[HSEsol] K2ThBr6 [P-31m, #162], [11-20] axis strained uniaxially by -2%: theoretical E_g^dir = 5.603 eV
[MACE-MPA-0 (machine-learned potential)] B2CTe [I-42d, #122]: mean atomic volume = 11.9 Å³ per atom
[BEEF-vdW] CaMgAg2Zn [F222]: mean density of states in a window of roughly ±0.4 eV centred on E_F = 0.478 states/eV per atom
[LDA] Hg4MnSe2Te3 [Imm2] (remark: not the ground state): mean density of states in a window of roughly ±0.2 eV centred on E_F = 0.073 states/eV per atom, spin polarisation near the Fermi level = 52.30 %, highest spin magnetic moment among all atomic sites = 4.135 Bohr magnetons
[r²SCAN] cubic Pt3Al, (110)-plane biaxial strain: +0.8%: mean density of states in a window of roughly ±0.2 eV centred on E_F = 0.659 states/eV per atom, average Fermi velocity = 3.997 10⁵ m/s, strain energy = 2.461 meV/atom, direction-averaged in-plane stress σ_ip (positive for tension) = 3.321 GPa
[WC] La3SnO [Pm-3m, #221], (001)-plane biaxial strain: +1.6%: theoretical bandgap = 0.00 eV
[PBEsol] Ba2Zn2SiPb [P-6m2, #187], sheared by +1.5% between the [1-100] and [11-20] axes: mean density of states in a window of roughly ±0.2 eV centred on E_F = 0.366 states/eV per atom, strain energy = 0.632 meV/atom, τ = 0.441 GPa
[r²SCAN] MgCoGa [I4mm, #107]: mean atomic volume = 14.3 Å³ per atom
[r²SCAN] Ir4Ni [R-3m, #166]: mean atomic volume = 13.6 Å³ per atom
[PBEsol] Sr2TiRuO6 [Fm-3m, #225]: incompressibility = 190 GPa
[MACE-MPA-0 (machine-learned potential)] Li2PbGeCl6 [R3, #146]: incompressibility = 14 GPa
[rVV10] TaIr2B4 [Immm, #71]: theoretical bandgap = 0.00 eV
[PBEsol] Sc3PdGa2 [P4/mmm, #123]: C33 = 118.7 GPa, C44 = 62.58 GPa, polarization-averaged intraband plasma energy = 3.431 eV, ω_p (basal plane) = 3.594 eV, intraband plasma frequency ω_p (E ∥ c) = 3.080 eV, product of resistivity and electron mean free path, averaged over directions = 19.79 10⁻¹⁶ Ω m²
[LDA] HfTi5C3N3 [P4mm, #99]: E_f = -1.55 eV atom⁻¹
[PBEsol] LiB [P63/mmc, #194], cell parameters taken from IrB: mean density of states in a window of roughly ±0.2 eV centred on E_F = 0.430 states/eV per atom, average Fermi velocity = 5.763 10⁵ m/s
[mTASK] Pb4CdSTe4 [R3m, #160] (remark: doubtful): m_e* = 0.17 m_e
[OFR2] SrPdZn2In [Imm2, #44]: mean density of states in a window of roughly ±0.2 eV centred on E_F = 0.530 states/eV per atom
[r²SCAN] Cs2NbOCl5 [I4mm, #107]: a-axis length = 7.139 Å, c = 10.78 Å, density = 3.337 g/cm3, mean nearest-neighbour distance = 2.550 Å
[MACE-MPA-0+D3(BJ) (machine-learned potential)] double perovskite Ba2ScNbO6: mean atomic volume = 14.2 Å³ per atom
[HSE06] zinc-blende CdSe [F-43m, #216], [110] axis strained uniaxially by -1.5%: theoretical E_g^dir = 1.433 eV, strain energy = 0.936 meV/atom, axial stress under uniaxial loading (tensile positive) = -0.713 GPa [measured: unstrained CdSe (zincblende, F-43m): band gap = 1.7 eV (300 K)]
[rSCAN] Rb2IBrF2 [Cmcm, #63] (remark: doubtful: it includes the strain energy of another functional's geometry): mixing enthalpy with respect to I4/mmm RbBrF and I4/mmm RbIF = -13.69 meV/atom
[HISS] Pd2Sn3 [P-3m1, #164], cell parameters taken from Pd2Ga3: theoretical bandgap = 0.00 eV
[HSE06] YAP (YAlO3): theoretical bandgap = 7.36 eV
[optB88-vdW] HfSnSe2Te2 [C2/m, #12]: E_f = -0.68 eV atom⁻¹